Computed values

surface reaction Ta(CH3)2Cl2* → Ta(CH3)Cl2* + CH3* on the N termination of ε-phase TaN(10-11) by harmonic transition-state theory on r²SCAN+rVV10//rev-vdW-DF2 (remark: the same calculation in rev-vdW-DF2 missed its lab check on barriers; an earlier saddle may be higher) => log10(kf/s⁻¹) at 200 °C 10.8, log10(kf/s⁻¹) at 300 °C 11.4, log10(kf/s⁻¹) at 400 °C 11.8, log₁₀(k_−1/s⁻¹), reverse step, per site with θ = 1 for each reacting adsorbate, T = 300 °C 3.7
amorphous In-Ga-Zn oxide (In:Ga:Zn = 2:3:1), O atom (bonded to 1 In, 2 Ga and 1 Zn; 2.84 Å from the defect) at an O vacancy (charge 0; the missing O was bonded to 1 In and 2 Ga; nearest metals Ga at 1.6 Å, In at 1.7 Å, Ga at 2.8 Å, Ga at 3.2 Å and Ga at 3.6 Å) by DFT (r2SCAN) (remark: such values missed their lab check; a learned potential made the glass; includes a lasting rearrangement of the glass) => ¹⁷O quadrupole coupling constant (C_Q) 2.22 MHz, η (EFG) 0.75
O vacancy in the vicinity of the a-HfO2/a-La2O3 interface, distance to interface 1 = 1.3 Å, in a-HfO2, nearest neighbors 3 × Hf, 1 × La by hybrid DFT (HSE06) (remark: one site in one model; shallow levels aren't counted; the defect moves or rebonds away from this site; a lower structure may be missing) => equilibrium charge state for EF = E_VBM of a-La2O3 2 e, defect charge state with the Fermi level at the conduction band edge of amorphous La2O3 -2 e
amorphous In-Zn mixed oxide with a molar In-to-Zn ratio of 1:2, O atom (neighbours Zn at 1.98 Å (which has 5 O), Zn at 1.98 Å (4 O), In at 2.14 Å (5 O), In at 2.17 Å (5 O)), defect-free melt-quenched model 3, after rearrangement to a lower-energy configuration, 1 eV broadening, energies calibrated against the measured peak of ZnO by r²SCAN with half a core hole (remark: not checked against measurements; a learned potential made the glass) => peak absorption cross section at the oxygen K edge (1st peak out of 4) 1.21 Mb, peak absorption cross section at the oxygen K edge (2nd peak out of 4) 0.84 Mb, O K-edge absorption cross section at the 3rd of 4 peaks 0.68 Mb, σ_abs at the 4th of 4 O K-edge maxima 0.52 Mb
C-doped monoclinic ZrO2 (P21/c) with C on 3.12% of anion sites and charge-compensating vacancies on 3.12% of O sites, σ = 0, Zr32C2O60 supercell by DFT (LDA) => ⟨ε^S⟩, static relative permittivity 19.4, smallest principal component of the clamped static dielectric tensor 17.2, intermediate principal component of the static permittivity tensor (clamped) 20.3, largest principal static dielectric constant at fixed strain 20.7
hydroxylated α-cristobalite SiO2(101) (single silanols, 4.9 OH/nm²), Fe atom (in CHFeO2; bonded to 2 O, and to 2 O of the surface) of the adsorbed product of the step O-Fe(C5H5)* + HCOOH → O-Fe(O2CH)* + CpH (earlier: FeCp2 binds at O-H and loses Cp as CpH), θ = 0.61 nm⁻² by PBEsol ΔSCF on r²SCAN+rVV10 geometries (remark: its lab check passed, but had no case like this; its calibration, in a metal, may not carry over; the product may have lower forms; less sure, as electrons probably drifted into a level that the hole pulls down; about the mean of a spin-split line; functionals disagree widely; less sure for a transition metal in a compound) => Fe 2p3/2 binding energy (referenced to the vacuum level of the adsorbate-free surface, calibrated to one measured line) 715.35 eV
(Sc, W):HfO2, antipolar orthorhombic Pbca, Sc/(all cations) = 6.25%, W/(all cations) = 3.12%, fully relaxed, single Hf29Sc2WO64 SQS by r²SCAN+rVV10 => effective coordination number of scandium 6.8, average bond distance of Sc to its bonded neighbors 2.163 Å, effective coordination number of hafnium 6.8, average bond distance of Hf to its bonded neighbors 2.131 Å, effective coordination number of tungsten 6.6, average bond distance of W to its bonded neighbors 1.983 Å
baddeleyite-type hafnia, W–O defect pair (W_Hf–O_i), charge -1, spin 1/2, about C1 symmetry, nucleus: Hf with 8 O at 2.06 to 2.44 Å, 3.4 Å from the atom with the most spin by PBEsol on HSE06 geometries => spin density integrated over the atom's Voronoi cell 0.006 electrons
amorphous In-Ga mixed oxide with a molar In-to-Ga ratio of 1:5, Ga atom (bonded to 4 O at 1.81 to 1.84 Å), pristine, quenched model 5 by DFT (r2SCAN) (remark: such values missed their lab check; a learned potential made the glass) => NQCC C_Q for Ga-71 10.6 MHz, η (EFG) 0.29
amorphous multicomponent oxide with In, Ga and Zn cations in a mole ratio of 3:2:1, O atom (bonded to 4 In at 2.12 to 2.31 Å), pristine, quenched model 7 by DFT (r2SCAN) (remark: such values missed their lab check; a learned potential made the glass) => ¹⁷O quadrupole coupling constant (C_Q) -1.90 MHz, η (EFG) 0.88
amorphous In-Zn mixed oxide with a molar In-to-Zn ratio of 1:3, O atom (bonded to 1 In and 3 Zn at 1.91 to 2.13 Å), pristine, quenched model 6 by HSE06 on r²SCAN geometries (remark: such values missed their lab check; a learned potential made the glass) => ¹⁷O quadrupole coupling constant (C_Q) 1.81 MHz
zinc-blende ZnS (F-43m), interstitial Ru by DFT (r2SCAN) => nearest-neighbor Ru-Zn distance (charge state +2) 2.60 Å, nearest-neighbor Ru-Zn distance (charge state +1) 2.54 Å, nearest-neighbor Ru-Zn distance (charge state 0) 2.49 Å, nearest-neighbor Ru-S distance (charge state -1) 2.31 Å, nearest-neighbor Ru-S distance (charge state -2) 2.34 Å
bare Ir(111), band of the umbrella of CH3 bonded to Al and Ir (one mode per cell) at the reacting site before the step Cl* + AlMe2* → AlMe2Cl (earlier: AlMe2Cl monomer dissociates at its bond to Cl), 1.0 nm² cell by r²SCAN+rVV10 (remark: such values missed their lab check in r2SCAN+rVV10) => harmonic vibrational wavenumber ν̃ 1241 cm-1, ω_harm (D in place of H) 936 cm-1
wurtzite ZnO (P63mc), As on O's site, net spin 1 μB at charge +2 and 2 μB at charge +1, in a metastable form at charge +2 by DD-r²SCAN (remark: one charge is never the lowest (negative U); a lower electronic state was found) => (2+/+) charge transition level above the VBM 0.73 eV, (2+/+) charge transition level below the CBM 2.62 eV
diamond(100)-(2×1):H, one H on each dimer atom, etch step (*C)2CH2 + H(g) → (*C)CH3 + *C• (H• breaking the C-C back bond; once the site has reacted with 1 H2), 1.01 nm^2 surface supercell by ωB97M-V//r²SCAN+rVV10 with a CCSD(T) cluster correction (remark: not checked against measurements) => energy of adsorption before the reaction step (negative if bound) 0.00 eV, ΔE from the separated reactants to the product 0.10 eV
amorphous Ga-Zn mixed oxide with a molar Ga-to-Zn ratio of 1:2, Ga atom (bonded to 5 O; 3.40 Å from the defect) at an O vacancy holding one H (charge +1; as H on metal; the missing O was bonded to 4 Zn; nearest metals Zn at 1.7 Å, Zn at 2.0 Å, Zn at 2.2 Å, Zn at 2.7 Å and Zn at 3.2 Å) by LAK on r²SCAN geometries (remark: such values missed their lab check; a learned potential made the glass) => NQCC C_Q for Ga-71 23.2 MHz
platinum (Fm-3m), Ar in an interstitial position (Ar_i), Ar_Pt plus the displaced Pt atom, 1 bar Ar atmosphere, compound formation excluded by RPBE on rescaled r²SCAN geometries (remark: not checked against measurements; run without spin, though r2SCAN would give the crystal moments; the small cell strains the interstitial, raising its energy) => log₁₀ ceq (dissolved Ar atoms per host atom, T = 100 °C) -144.9, log₁₀ ceq (dissolved Ar atoms per host atom, T = 400 °C) -83.0, log₁₀ ceq (dissolved Ar atoms per host atom, T = 800 °C) -54.2
4H-silicon carbide (P63mc), Cl–Sc defect pair (ClC–ScSi), 4H polytype, charge -1, spin 1/2, on the hexagonal site of C and the quasi-cubic site of Si, about C1 symmetry, nucleus: Si with 3 C at 1.83 to 1.84 Å, 1 Cl at 2.38 Å and 3 Si at 2.63 to 2.64 Å, with the most spin by r²SCAN on HSE06 geometries => spin density integrated over the atom's Voronoi cell 0.308 electrons
titanium monosilicide (Pnma), Ir interstitial migration, lattice constants b < c < a by optB86b-vdW on r²SCAN geometries (remark: not checked against measurements) => energy barrier for migration parallel to [010] 1.54 eV, activation energy for migration in three dimensions 1.57 eV, dissolution energy of Ir at the rate-limiting saddle point (reference: bulk iridium) 4.64 eV
RuTi (Pm-3m), Sn migration by the vacancy mechanism, on Ti's site, paired with a vacancy of Ti by RPBE on r²SCAN geometries (remark: the same calculation in r2SCAN missed its lab check; an upper bound) => diffusion activation energy at constant vacancy concentration 2.39 eV
hydrogen-doped α-Ga2O3 (R-3c), 2.08% O-site substitution, 1.3×10²¹ cm⁻³, neutral dopants in a periodic supercell, undoped r2SCAN lattice parameters, without SOC by LAK on r²SCAN geometries (remark: the same calculation in HSE06 missed its lab check) => optical effective mass for E ∥ c (pure host, rigid bands, equal electron count) 0.455 m₀, in-plane (⊥ c) electron optical mass for the rigid-band host at equal carrier concentration 0.430 m₀
cation-codoped polar orthorhombic Hf0.5Zr0.5O2 containing La (6.25% of cation sites) and W (3.12% of cation sites), fully relaxed (zero stress), one Zr15Hf14La2WO64 SQS realization, single ferroelectric domain, Voigt axes 1 ∥ long lattice vector and 3 ∥ P counted from fluorite by r²SCAN+rVV10 => clamped-ion term e33^(0) 0.63 C m⁻², ion-relaxation contribution to e33 -2.38 C m⁻², elastic stiffness coefficient C33, clamped-ion contribution 428 GPa
Ge(OGeH3)(GeH3)2-GeH3 + HF2⁻ in water, Ge-Ge bond cleavage (cluster model of native-oxide-capped germanium), explicit solvation by 3 extra waters, 1 molar etchant, direct channel, not via an adduct by LC-ωPBE-D3(BJ)/SMD//B3LYP-D4 (remark: this method missed its lab check) => reactant-complex free energy at 25 °C, referenced to the free reactants 24.8 kJ/mol, Gibbs free energy of the first transition state (Ge-F bond formation and Ge-Ge bond cleavage) relative to the separated reactants at 25 °C 141.0 kJ/mol, relative Gibbs energy ΔG of the intermediate (bond cleaved, incoming group bound to the central atom, 25 °C, separated reactants as zero) 129.4 kJ/mol, G(TS2) − G(separated reactants) for H transfer at 25 °C 136.3 kJ/mol, G_rel of the product complex (25 °C, reference: infinitely separated reactants) 24.8 kJ/mol
AlAs (F-43m) with Mg on 3.12% of the Al sites (6.8×10²⁰ cm⁻³), periodic array of neutral dopants, at the undoped r2SCAN lattice by DFT (r2SCAN) (remark: not checked against measurements) => average relative lattice constant change expected on relaxing the supercell 0.162 %, (Δa/a)/N_dopant 2.38 Å^3, calculated band gap change due to dopant-induced lattice strain alone 0.007 eV
reaction Ru(PhEt)(chd)* → Ru(chd)* + PhEt* on Ru(0001) precovered with 3.8 NH per nm², 1.59 nm² cell, PhEt: ethylbenzene, chd: 1,3-cyclohexadiene by optB88-vdW//rev-vdW-DF2 (remark: the same calculation in rev-vdW-DF2 missed its lab check on clean surfaces' barriers; any barrier to entering the layer is left out) => energy of the activated complex relative to the reactant in the gas phase -0.11 eV
H⁺ release from aqueous [Mg(C5H7O2)(H2O)4]⁺ to form dissolved [Mg(C5H7O2)(OH)(H2O)3], ligand, in any protonation state: acetylacetonate by PBE0-D3(BJ)/SMD//B3LYP-D4 with no outer waters and a literature proton hydration energy (remark: the same calculation in ωB97M-V/SMD missed its lab check; the method's mean absolute error on like measurements is 4.1 log units) => pK_a at 25 °C 15.5
amorphous In-Ga-Zn oxide (In:Ga:Zn = 1:3:6), In atom (with a share of the trapped electrons; neighbours O at 2.11, 2.19 and 2.19 Å; nearest metal Zn at 2.60 Å; 2.87 Å from the defect) at interstitial H (charge -1; as a hydroxyl; nearest metals Ga at 2.5 Å, Zn at 2.7 Å, Ga at 2.8 Å, Zn at 2.9 Å and In at 2.9 Å) by LAK on r²SCAN geometries (remark: such values missed their lab check, which had only other elements; a learned potential made the glass; metals trap two of the electrons, and in HSE06 such forms are almost never as stable as charge +1; includes a lasting rearrangement of the glass) => ¹¹⁵In NMR quadrupolar coupling parameter C_Q -387 MHz, η (EFG) 0.27
ceria (CeO2) (Fm-3m), Sc on Ce's site, net spin 1 μB at charge 0 and 0 μB at charge -1 by DD-r²SCAN + one-dimensional multiphonon theory with HSE06 coupling (remark: from an extrapolated curve; near or past the s-wave limit, so it only shows fast capture; such values missed their lab check badly, and real capture can be far faster) => direct MPE hole capture cross section at 300 K (initial charge -1) 7.1e-14 cm²
zinc-blende GaSb (F-43m), Br on Sb's site by r²SCAN+rVV10 with HSE06 band edges (remark: an unsure finite-size correction; not converged with the cell's size; spin-orbit coupling matters here, and is left out) => (+/0) charge transition level above the VBM 0.78 eV, (+/0) charge transition level below the CBM 0.10 eV
Cl on O's site in amorphous In-Ga-Zn oxide (In:Ga:Zn = 1:1:2), at an O site originally bonded to Ga at 1.90 Å, Zn at 2.08 Å, In at 2.09 Å, Zn at 2.25 Å by DFT (r2SCAN) (remark: a learned potential made the glass; not checked against measurements; one site in one model; a lower form exists; includes a lasting rearrangement of the glass) => Fermi level, counted upwards from the conduction band minimum, at which the ion takes two electrons and parts into a neutral O vacancy and a distant ion (charge +1) 0.26 eV
solid Ga(thd)3, molecular crystal, space group C2/c, 4 formula units per primitive cell, hypothetical packing copied from the Sc analogue, an ordered model of a disordered crystal by rev-vdW-DF2 (remark: this method missed its lab check on differences between like compounds; this functional's sublimation energies depend on the pseudopotentials) => static sublimation energy without vibrational contributions 151.3 kJ/mol, ΔH_sub(298 K) estimated as ΔE_static − 2RT 146.3 kJ/mol, static sublimation energy without molecular relaxation 158.7 kJ/mol, energy of the gas-phase optimised molecule relative to the isolated molecule in its crystal conformation -7.4 kJ/mol
wet-etch reaction in which aqueous OH⁻ breaks the Si-Si bond of silicon modeled as a Si(SiH3)(OH)2-SiH3 cluster, 4 added explicit waters, c(etchant) = 1 mol/L, along the associative path by LC-ωPBE-D3(BJ)/SMD//B3LYP-D4 (remark: this method missed its lab check; the change with temperature is unreliable) => lg(k/s⁻¹) per bond from Eyring theory at 80 °C and c(etchant) = 1 mol/L 4.0